compound & symmetry & method & remark & result \\
\hline
NdDyH$_2$I$_4$ & #187 & HSE06 & 4f levels left out & calculated E$_g$ (direct) 3.77 eV; calculated electronic band gap E$_g$ with SOC included 3.40 eV; calculated minimum vertical band gap in the presence of SOC 3.65 eV \\
C7H7ClN2S & P-1 & r2SCAN+rVV10 & - & calculated E$_g$ (direct) 3.57 eV \\
YBO2Te & Cmc21 & HSE06 & - & calculated E$_g$ (direct) 2.70 eV; calculated electronic band gap E$_g$ with SOC included 1.98 eV; calculated minimum vertical band gap in the presence of SOC 2.62 eV \\
Cd3PtO2(BO3)2 & C2/m & HSE06 & - & calculated E$_g$ (direct) 3.38 eV; calculated electronic band gap E$_g$ with SOC included 3.44 eV; calculated minimum vertical band gap in the presence of SOC 3.44 eV \\
Sr$_2$PbBiP & #11 & r2SCAN+rVV10 & - & calculated E$_g$ (direct) 0.71 eV; calculated electronic band gap E$_g$ with SOC included 0.17 eV \\
Ba$_2$PaSb$_3$ & #12 & HSE06 & - & calculated E$_g$ (direct) 1.10 eV; calculated electronic band gap E$_g$ with SOC included 0.89 eV; calculated minimum vertical band gap in the presence of SOC 1.00 eV \\
Cu$_2$C$_2$N$_3$H$_2$Br$_2$ & #15 & HSE06 & - & calculated E$_g$ (direct) 1.71 eV \\
C$_{24}$H$_{30}$B$_2$N$_2$O$_2$ & #2 & HSE06 & - & calculated E$_g$ (direct) 2.41 eV; calculated electronic band gap E$_g$ with SOC included 2.41 eV \\
Cs$_2$SnS$_3$ & #12 & HSE06 & - & calculated E$_g$ (direct) 3.51 eV; calculated electronic band gap E$_g$ with SOC included 3.51 eV; calculated minimum vertical band gap in the presence of SOC 3.51 eV \\
Rb3Na(BO3)2 & P-3m1 & r²SCAN & - & calculated E$_g$ (direct) 1.12 eV \\
Ra$_4$PbTe$_5$ & #139 & r2SCAN+rVV10 & - & calculated E$_g$ (direct) 1.75 eV; calculated electronic band gap E$_g$ with SOC included 0.86 eV \\
KBrF & #139 & HSE06 & - & calculated E$_g$ (direct) 3.37 eV; calculated electronic band gap E$_g$ with SOC included 3.18 eV \\
Ag$_2$CdZnF$_8$ & #2 & HSE06 & - & calculated E$_g$ (direct) 2.81 eV \\
CsRbFeF$_6$ & #119 & HSE06 & - & calculated E$_g$ (direct) 2.07 eV \\
NaBaPtH$_3$ & #194 & r²SCAN & - & calculated E$_g$ (direct) 1.99 eV; calculated electronic band gap E$_g$ with SOC included 1.38 eV \\
half-Heusler ScPtSb & #216 & HSE06 & - & calculated E$_g$ (direct) 1.31 eV; calculated electronic band gap E$_g$ with SOC included 0.78 eV; calculated minimum vertical band gap in the presence of SOC 1.12 eV \\